TASK on r²SCAN geometries predicts that Cd-doped GaAs (F-43m, 8.1×10²⁰ cm⁻³, 3.7% of Ga sites substituted) (neutral dopants on a regular lattice, r2SCAN cell of the dopant-free crystal, SOC off) (remark: not checked against measurements) has a ΔE on doping of the lowest split VBM level of -0.547 eV, a spectral weight of the lowest VBM-derived level of 11 %, an energy shift upon doping of the second-lowest component of the split valence band maximum of 0.163 eV and a VBM spectral weight (second split component from the bottom) of 88 %.